Calculated properties

[HSE06] wurtzite AlN (P6₃mc, No. 186), Mg_Al–Y_Al center, charge 0, spin 1/2, about Cs symmetry, nucleus: Al with 4 N at 1.85 to 1.88 Å, 1.87 Å from the atom with the most spin, mean of 2 alike (remark: the isotropic part lacks core polarization): ²⁷Al Fermi contact coupling A_iso = -26.3 MHz, ²⁷Al anisotropic hyperfine constant b (A∥ = a + 2b) = 0.78 MHz